Computed values

formula	symmetry	case	functional	remark	result
a-InGaZnO (In:Ga:Zn = 2:1:1)	-	O atom (neighbours In at 2.07 Å (which has 5 O), In at 2.12 Å (6 O), In at 2.15 Å (6 O)), defect-free, quenched sample 1, 1 eV broadening, energy scale calibrated to ZnO's measured peak	LAK with a full core hole on r2SCAN geometries	not checked against measurements; a learned potential made the glass	absolute height of the 1st of 5 peaks in the oxygen K-edge absorption spectrum 0.88 Mb; peak absorption cross section at the oxygen K edge (2nd peak out of 5) 0.65 Mb; oxygen K-edge X-ray absorption cross section at peak 3 of 5 0.68 Mb; O K-edge absorption cross section at the 4th of 5 peaks 0.47 Mb; O K-edge absorption cross section at the 5th of 5 peaks 0.44 Mb
tetragonal Hf0.5Zr0.5O2 (P42/nmc)	-	clamped to the polar phase's (101) plane at +2% biaxial strain, in its own lowest orientation, one quasi-random Hf16Zr16O64 cell	DFT-PBEsol	not checked against measurements; the tetragonal cell is distorted, and is tetragonal only on average	mean optical dielectric constant 5.32
bulk ZnCl2	Pna21	etch reaction ZnCl2(s) + 2 HCOOH(g) → Zn(HCOO)2(g) + 2 HCl(g)	RPBE//r2SCAN+rVV10	only r2SCAN+rVV10 has a lab check's verdict	overall reaction energy, normalised to the number of atoms removed 1.49 eV
4H-SiC	P63mc	interstitial O next to interstitial O, 4H polytype, charge -1, spin 1/2, about C1 symmetry, nucleus: Si with 1 O at 1.81 Å and 4 C at 1.90 to 2.00 Å, 2.0 Å from the atom with the most spin	DD-PBE0 on HSE06 geometries	this charge is never the stable one	net spin within the atom's Voronoi cell 0.013 electrons